First-principles data

With r2SCAN+rVV10, we obtain for a metal-ferroelectric-metal stack of (001)-oriented P4mm PbZr₀.₅Ti₀.₅O₃ and Rh(001) electrodes at zero bias (16 cation planes thick, ending in (Zr,Ti)O2 below and PbO above, ordered alloy, fcc Rh strained to fit the film, single domain, polarized toward the top interface) (remark: the same calculation in HSE06 missed its lab check; the electrode is strained by up to 6.0%) an electron SBH at the interface on the tail side of the polarization vector of 1.52 eV, an electron injection barrier at the electrode to which the polarization points of 1.26 eV, a φ_Bp at the interface where P points from the electrode into the film of 1.29 eV and a hole barrier height for polarization directed toward the interface of 1.55 eV.
With optB86b-vdW on r2SCAN geometries, we obtain for Na migration by the vacancy mechanism in RhAl (space group Pm-3m) (on Al's site, paired with a vacancy of Al) (remark: the same calculation in r2SCAN missed its lab check; an upper bound) an activation energy of diffusion at a fixed vacancy concentration of 2.12 eV.
With r2SCAN, we obtain for α-Ga₂O₃ (R-3c) with 1.56 % of the Ga atoms substituted by Ti, i.e. 6.5×10²⁰ Ti per cm³ (q = 0 dopants in a periodic supercell, undoped-host r2SCAN lattice parameters, 1 site symmetry, scalar-relativistic) (remark: the same calculation in HSE06 missed its lab check; another form is close in energy, and other methods may prefer it; dopant states pin the Fermi level, so the carrier count is an estimate) a calculated ΔE_g on doping (host-like band edges) of 0.060 eV.
Calculations on a surface O atom (bonded to 3 W, and to Hf of the adsorbate; 0.1 Å above the adsorbate-free surface's top heavy atom; one of 2 alike) beside the adsorbed product of the step Hf(NMe2)4 → Hf(NMe2)3* + NMe2* on p(2×1)-O/W(110) (0.5 ML, threefold hollow) (surface coverage 0.88 nm⁻²) with r2SCAN ΔSCF on r2SCAN+rVV10 geometries (remark: its lab check passed, but had no case like this; the product may have lower forms) yield a BE(O 1s) relative to the Fermi edge with single-line experimental calibration of 531.09 eV.
Calculations on a Ru-on-Ti substitution in rhombohedral barium titanium oxide with DD-RSH-CAM yield a minimum Ru–O interatomic distance in charge state +3 of 1.84 Å, a Ru displacement from the ideal lattice site, charge state +3 of 0.12 Å, a minimum Ru–O interatomic distance in charge state +2 of 1.86 Å, a Ru displacement from the ideal lattice site, charge state +2 of 0.23 Å, a minimum Ru–O interatomic distance in charge state +1 of 1.87 Å and a Ru displacement from the ideal lattice site, charge state +1 of 0.16 Å.
With BEEF-vdW on rev-vdW-DF2 geometries, we obtain for an ordered monolayer of the phosphonic acid C7H9O3P (R-PO(OH)2 → RPO3H* + H*, R = benzyl, H* on a surface anion) on unmodified ZrO₂(1̄11) in the monoclinic phase (remark: not checked against measurements; a small difference, which magnifies errors; at one density or more, a proton has passed between the heads, so the equation gives their average form; at one density or more, protons moved, so the layer isn't quite the equation's product) a differential reaction energy per molecule from 2.25 to 4.51 molecules/nm² (negative = favorable) of -1.1 eV.
Calculations on the reaction SiH4* + Cl* → SiH3* + HCl* on Si-terminated PtSi(011) (axes b < a < c) precovered with 6.3 Cl per nm² (cell cross-section 1.58 nm^2) with r2SCAN+rVV10//rev-vdW-DF2 (remark: not checked against measurements; the layer rearranges into a higher form than its reference, and a lower one may exist; the surface itself rearranges) yield a reaction energy E_rxn, non-interacting separate adsorbates of -0.14 eV.
Calculations on a W-on-Si substitution in zircon-type ZrSiO₄ with DD-RSH-CAM (remark: a further charge may be stable) yield a highest thermodynamically stable charge state of 2 e.
Calculations on the reaction Al* + 3 F* + CH3COOH(g) → Al vacancy + AlF2(CH3COO)(g) + HF(g) at a top Al atom (originally bonded to 6 F) on α-AlF₃(011̄2) at its sixfold-coordinated site (1.92 nm^2 surface supercell) with r2SCAN+rVV10 (remark: this method missed its lab check on which materials etch) yield an overall reaction energy, normalized per atom removed of 5.26 eV.
With rev-vdW-DF2//r2SCAN+rVV10, we obtain for the etch step *Ti + *OH + HI(g) → *Ti-I + H2O(g) (HI turning OH into H2O) on hydroxylated (001) surface of anatase TiO₂ with 4.7 terminal OH per nm² (1.28 nm^2 surface supercell) (remark: not checked against measurements; a barrierless path may exist; a higher saddle may lie on the way; the saddle covers only a later part of the step; the saddle covers only part of the step; the saddle may be that of another motion) an activation energy of the reverse reaction, measured from the adsorbed products of 0.33 eV.
With HSE06, we obtain for Sc on Hf's site next to interstitial H in HfZrO4 (space group Pc) (polar orthorhombic phase, Hf and Zr in alternate (001) planes, charge -1, spin 1/2, about C1 symmetry, nucleus: Zr with 7 O at 2.06 to 2.30 Å, with the most spin) (remark: this charge is never the stable one) an integrated spin magnetization in the atom's Voronoi volume of 0.355 electrons, a s-orbital spin population in the atom's PAW sphere of 0.033 electrons, a p contribution to the site's PAW-sphere spin magnetisation of 0.003 electrons, a N_d↑ − N_d↓ in the atom's PAW sphere of 0.273 electrons and an atomic f spin population ρ_f (PAW sphere) of 0.001 electrons.
With r2SCAN on HSE06 geometries, we obtain for the complex formed by a C-on-N substitution and antisite N on the O sublattice in disilicon dinitride oxide (space group Cmc2₁) (charge +1, spin 1/2, about C1 symmetry, nucleus: O with 2 Si at 1.61 to 1.62 Å, 4.95 Å from the atom with the most spin) (remark: in a test radical the isotropic part was over 25% off the all-electron value) an isotropic ¹⁷O hyperfine constant A_iso of -1.52 MHz and an anisotropic ¹⁷O hyperfine coupling constant b (A∥ = a + 2b) of -0.25 MHz.
Calculations on a Ga atom (bonded to 4 O; 3.77 Å from the defect) at an O vacancy (charge 0; the missing O was bonded to 1 Ga and 2 Zn; nearest metals Zn at 1.5 Å, Ga at 1.7 Å, Zn at 1.9 Å, Ga at 3.2 Å and In at 3.6 Å) in a-InGaZnO (In:Ga:Zn = 1:4:1) with r2SCAN (remark: not checked against measurements; a learned potential made the glass; includes a lasting rearrangement of the glass; with the core hole its sign may differ) yield a ΔE_B(Ga 1s, initial state) with respect to the pristine-film Ga average of 0.24 eV and an initial-state chemical shift of the Ga 1s XPS binding energy from the same atom's defect-free value of 0.35 eV.
Calculations on the reaction Ta((CH3)3CN)(N(CH3)2)(NH3)* → Ta((CH3)3CN)(N(CH3)2)(NH2)* + H* on N-terminated ε-TaN(10-11) with RPBE//rev-vdW-DF2 yield an activation energy (E_a) relative to the adsorbed reactant state of 0.57 eV.
Calculations on an unsupported 6-cation-layer HfO₂ (101) slab cleaved from the tetragonal P42/nmc phase (indexed on a 3.6 × 3.6 × 5.2 Å cell, with 2 H2O taken up on each face, doped with 2 Y for Hf and 1 O vacancy per 45 Å² cell, dopants in the outermost cation layer at the face with the lower vacuum level before doping) with r2SCAN+rVV10 (remark: not checked against measurements; includes the doped film's leaving its phase; sensitive to the arrangement of H) yield a mean bond-vector displacement upon doping in cation plane 1, counted from the undoped film's higher-vacuum-level face of 0.08 Å, a mean bond-vector displacement upon doping in cation plane 2, counted from the undoped film's higher-vacuum-level face of 0.19 Å, a mean bond-vector displacement upon doping in cation plane 3, counted from the undoped film's higher-vacuum-level face of 0.36 Å, a mean bond-vector displacement upon doping in cation plane 4, counted from the undoped film's higher-vacuum-level face of 0.47 Å, a mean bond-vector displacement upon doping in cation plane 5, counted from the undoped film's higher-vacuum-level face of 0.50 Å and a mean bond-vector displacement upon doping in cation plane 6, counted from the undoped film's higher-vacuum-level face of 0.51 Å.
Calculations on a free-standing (111) slab, 1.04 nm thick, of purple gold (space group Fm3̄m) (atomic layers: 9, termination: Al on Au (both faces), unrelaxed first interlayer spacing: 0.87 Å, temperature: 300 K, current direction: [12̄1]) with PBEsol + non-self-consistent spin-orbit coupling on rescaled r2SCAN geometries (remark: not checked against measurements) yield a G_ball/W (ΔE_F = -0.2 eV) of 7.39 G₀/nm, a G_ball/W (ΔE_F = -0.1 eV) of 7.33 G₀/nm, a G_ball/W (ΔE_F = +0.1 eV) of 8.61 G₀/nm and a G_ball/W (ΔE_F = +0.2 eV) of 6.95 G₀/nm.
Calculations on the complex formed by a C-on-O substitution and a N-on-O substitution in ferroelectric orthorhombic hafnium dioxide (charge 0, spin 1/2, on the O site with 4 Hf at a mean 2.18 Å and the O site with 4 Hf at a mean 2.18 Å, about C1 symmetry, nucleus: Hf with 6 O at 2.03 to 2.38 Å and 1 C at 2.57 Å, 2.57 Å from the atom with the most spin) with r2SCAN on HSE06 geometries (remark: the electron may be partly the host's own; the isotropic part lacks core polarization) yield a ¹⁷⁷Hf Fermi contact hyperfine interaction of 33.2 MHz and a ¹⁷⁷Hf anisotropic hyperfine parameter b (A∥ = a + 2b) of 6.19 MHz.
Calculations on a Zn atom (bonded to 4 O; to 5 O without the defect; 3.70 Å from the defect) at an O vacancy holding one H (charge -1; as H on metal; the missing O was bonded to 3 In and 2 Zn; nearest metals In at 1.8 Å, Zn at 2.1 Å, In at 2.3 Å, In at 2.8 Å and Zn at 2.9 Å) in amorphous In-Zn oxide (In:Zn = 1:2) with r2SCAN (remark: not checked against measurements; a learned potential made the glass; it may ionize in a larger cell; metals trap two of the electrons, and in HSE06 such forms are almost never as stable as charge +1; without the cell's charged background, about 0.2 eV higher per unit of positive charge; with the core hole its sign may differ) yield a ΔE_B(Zn 1s, initial state) with respect to the pristine-film Zn average of -0.04 eV and an initial-state chemical shift of the Zn 1s XPS binding energy from the same atom's defect-free value of 0.04 eV.
With BEEF-vdW on rev-vdW-DF2 geometries, we obtain for an ordered monolayer of the carboxylic acid C7H6O2 (R-COOH → RCOO* + H*, R = phenyl, H* on a surface anion) on bare (101̄0)-oriented GaN surface (molecular coverage 2.43 nm⁻², 2 per periodic cell) (remark: this kind of calculation missed its lab check; such changes were mostly too negative) a change in work function after coating, taken as the vacuum-level step with band bending neglected of -1.25 eV.
With LC-ωPBE-D3(BJ)/SMD//B3LYP-D4, we obtain for the cleavage of the Si–Si bond in the Si cluster model SiH₂F-SiH₃ by aqueous F⁻ (plus 3 explicit H2O, etchant conc. 1 M, proceeding associatively) (remark: this method missed its lab check; rough, as its top isn't a saddle) a log₁₀(k_TST/s⁻¹) per bond (25 °C, [etchant] = 1 M) of -1.8.
Calculations on Re on Si's site in alpha-quartz SiO2 (space group P3221) (charge +1, spin 1, about C2 symmetry, nucleus: Si with 4 O at 1.60 to 1.66 Å, 3.21 Å from the atom with the most spin, mean of 2 alike) with r2SCAN on HSE06 geometries (remark: the isotropic part lacks core polarization) yield a ²⁹Si isotropic hyperfine coupling constant of -11.9 MHz and an A_dip(²⁹Si) (A∥ = A_iso + 2A_dip) of -1.26 MHz.
With RPBE//rev-vdW-DF2, we obtain for the surface reaction CH₃CH₂I_ads → CH₃CHI_ads + H_ads on Mo(110) with 10.7 × 10¹⁴ cm⁻² of preadsorbed CO (cell cross-section 1.12 nm^2) (remark: the reactant is unbound in this method, so this means little) an activation energy (E_a) relative to the adsorbed reactant state of 2.21 eV.
Calculations on [Cu(C₆H₁₅NO₃)(H₂O)]2+ in water (trigonal bipyramidal, doublet, ligand bound by 3 alcohol OH and 1 amine N, protonated at coordinated alcohol O ×3; ligand, in any protonation state: triethanolamine) with ωB97M-V/SMD//B3LYP-D4 with no outer waters (remark: a structure keeps a stray imaginary mode) yield an IAO net charge q(Cu) of 1.39 e, an intrinsic atomic orbital charge on the triethanolamine ligand of 0.50 e, an IAO charge on the water ligand of 0.12 e, an IAO charge on the most positive H of 0.448 e and a spin population ρ_s(Cu) of 0.72.
Calculations on gaseous Si(OH)(OEt)2 (name: diethoxo(hydroxo)silicon) with binary-encounter-Bethe (BEB) theory on G0W0 levels//ωB97X-D3(BJ) (remark: not checked against measurements) yield a total electron-impact ionization cross section at 8 eV of 0.00626 Å², a total electron-impact ionization cross section at 10 eV of 0.225 Å², a total electron-impact ionization cross section at 12 eV of 0.613 Å², a total electron-impact ionization cross section at 15 eV of 2.27 Å², a total electron-impact ionization cross section at 20 eV of 6.42 Å² and a total electron-impact ionization cross section at 30 eV of 12.9 Å².
Calculations on gaseous Ti(C5Me5) (name: (pentamethylcyclopentadienyl)titanium) with binary-encounter-Bethe (BEB) theory on G0W0 levels//ωB97X-D3(BJ) (remark: not checked against measurements; a ground state's spin is unsure) yield a peak total electron-impact ionisation cross-section of 32.1 Å² and an electron energy at the peak of the ionisation cross section of 68 eV.
Calculations on an H atom (neighbours In at 1.75 Å (which has 4 O), In at 2.45 Å (5 O); nearest O at 2.69 and 2.72 Å) at an O vacancy holding two H (charge 0; as two H on metals; the missing O was bonded to 4 In; nearest metals In at 2.1 Å, In at 2.3 Å, In at 2.4 Å, In at 2.8 Å and Zn at 3.7 Å) in amorphous In-Zn oxide (In:Zn = 2:1) with HSE06 on r2SCAN geometries (remark: such values missed their lab check, which had only other elements; a learned potential made the glass) yield a ²H quadrupole coupling C_Q (eQV_zz/h) of 0.060 MHz and an asymmetry parameter of the nuclear quadrupole interaction of 0.10.
Calculations on the gas-phase dissociative electron attachment e⁻ + IrCp(vtms)(CO) → Ir(vtms)(CO) + Cp⁻ (vtms: vinyltrimethylsilane) with B2GP-PLYP-D3(BJ)//ωB97X-D3(BJ) (remark: not checked against measurements) yield a thermochemical threshold E_th(0 K) of 2.50 eV.
Calculations on a missing nitrogen atom with 2 added fluorine atoms near the Si(001)/Si₂N₂O interface (0.2 Å on the silicon side of interface no. 1) with r2SCAN (remark: one site in one model; not checked against measurements) yield a binding energy (positive if bound) relative to 2 separate atoms of interstitial F 3.3 Å into the amorphous Si2N2O (Fermi level at mid-gap of Si) of 4.18 eV and a binding energy (positive if bound) relative to 2 separate atoms of interstitial F 3.3 Å into the amorphous Si2N2O (Fermi level at the CBM of Si) of 2.81 eV.
With RPBE//rev-vdW-DF2, we obtain for the decomposition of surface-bound CH₃N(CH)CH₂ to surface-bound CH₃NCH₂ and CH on aluminum-terminated NiAl(100) an activation energy (E_a) relative to the adsorbed reactant state of 1.06 eV.
With HSE06 ΔSCF on r2SCAN+rVV10 geometries, we obtain for a C atom (in C4H12HfN2; bonded to 3 H and N; C-N 1.47 Å; one of 3 alike) of the adsorbed product of the step Hf(NMe2)3* → Hf(NMe2)2* + NMe2* (earlier: Hf(NMe2)4 dissociates at its bond to NMe2) on clean wurtzite ZnO(101̄0) (surface coverage 0.75 nm⁻²) (remark: not checked against measurements; bonds had lengthened beforehand, which the equation doesn't show; the product may have lower forms) a core-level C 1s binding-energy shift relative to C bonded to 3 H and N in gaseous Hf(NMe2)4, a mean over 8 such atoms of -0.24 eV.
With r2SCAN+rVV10, we obtain for the etch step (*N)2(*NH)Hf(NH2) + HF(g) → (*N)2(*NH)HfF + NH3(g) (HF replacing NH2; Hf in place of the reacting Si atom; the site also has a dative bond to *NH) on β-Si₃N₄(0001) with surface group densities of 6.0 nm⁻² for NH₂ and 6.0 nm⁻² for NH (supercell cross-section 1.50 nm²) (remark: the saddle covers only a later part of the step; the saddle may be that of another motion) a Hf-F distance at the transition state (a bond that the reaction forms) of 1.98 Å, a N-H distance at the transition state (a bond that the reaction forms) of 1.02 Å, a fluorine–hydrogen separation in the transition state for the bond that breaks of 1.90 Å and a hafnium–nitrogen separation in the transition state for the bond that breaks of 3.57 Å.
With DD-PBE0 on HSE06 geometries, we obtain for the complex formed by antisite C on the Si sublattice and antisite Si on the C sublattice in 4H-silicon carbide (4H polytype, charge +1, spin 1/2, on the hexagonal site of C and the quasi-cubic site of Si, about Cs symmetry, nucleus: Si with 3 C at 1.86 to 1.87 Å and 1 Si at 2.21 Å, 2.21 Å from the atom with the most spin) an integrated spin magnetization in the atom's Voronoi volume of 0.002 electrons.